W6Si3CN2 [P2] | DFT (r2SCAN) | density of states within about 0.4 eV of the Fermi energy 0.383 states/eV per atom | isotropic shear modulus μ (Hill approximation) 105.2 GPa | VRH-averaged elastic modulus E 279.2 GPa | mixing energy relative to W₂SiN and W₂SiC in the Pmm2 structure -11.93 meV per atom | ν_H 0.328 | longitudinal wave velocity of the polycrystalline aggregate 5.588 km/s
linzhiite (iron disilicide), silicon-site niobium (Nb(Si)), 1 in 16 | DFT (LDA) | density of states within about 0.4 eV of the Fermi energy 0.494 states/eV per atom